compound  case  theory  shortest bond from adsorbate N to surface Ru [Å]  N-H bond length within the adsorbate [Å]
NH2 adsorbed on Ru(0001) precovered with 1.9 (MeCp) per nm²  1.59 nm² cell  rev-vdW-DF2  2.12  1.02